DFT results

## CaTiO3-based perovskite alloy with 4 La on the Ca sublattice and 4 Sc on the Ti sublattice per 8 formula units, single SQS cell clamped at its stress-free shape and volume, P1 space group, pseudocubic setting with a ≤ b ≤ c, one domain, T = 0 K
r²SCAN+rVV10 with PBEsol's Born charges and ε∞ results
remark: this method missed its lab check; the perovskite cell's tilts and polarity may come from its cation order; seems to include a switch that may be irreversible; the cell is polar, so this may be a frozen ferroelectric's response; r2SCAN+rVV10 overestimates undoped CaTiO3's permittivity
dielectric constant along c between fields of ±1 MV/cm: 84.4
P_ind (1 MV/cm, c axis, stiffer polarity): 5.39 μC/cm2
energy storage density at 1 MV/cm in the stiffer direction along the c axis: 2.26 J/cm³
field-induced polarisation along c at 1 MV/cm, softer sense: 9.37 μC/cm2
volumetric energy density stored on charging to 1 MV/cm along c with the softer bias polarity: 2.35 J/cm³

## LaLuO3 perovskite, monodomain Pnma phase, (110) film biaxially strained by -2%, pseudocubic setting with a ≤ b, fixed-strain response at 0 K
PBEsol results
remark: not checked against measurements
large-signal εr (E ⊥ film plane, ±1 MV/cm): 26.4
P_ind normal to the film (E = 1 MV/cm): 2.25 μC/cm2
energy density ∫E dP on charging to 1 MV/cm along the surface normal: 1.13 J/cm³

## layered perovskite Sr5Ti4O13 (Ruddlesden-Popper type) with Sn occupying 2 of the Ti sites in every 2 formula units, lowest arrangement found, stress-free, space group Cc, the ideal Ruddlesden-Popper cell's axes a ≤ b, single domain at 0 K and fixed strain
PBEsol results
remark: the same calculation in r2SCAN+rVV10 missed its lab check; functionals disagree on whether it's polar; seems to include a switch that may be irreversible; the cell is polar, so this may be a frozen ferroelectric's response
relative permittivity εr in the b direction from the D–E chord between ±1 MV/cm: 152
polarization change ΔP along b under a field of 1 MV/cm applied in the stiffer sense: 9.47 μC/cm2
stored energy density at 1 MV/cm along the b axis for the stiffer field polarity: 4.13 J/cm³
field-induced polarization at 1 MV/cm along b in the softer sense: 17.20 μC/cm2
energy-storage density W at E = 1 MV/cm (E ∥ b, softer polarity): 5.36 J/cm³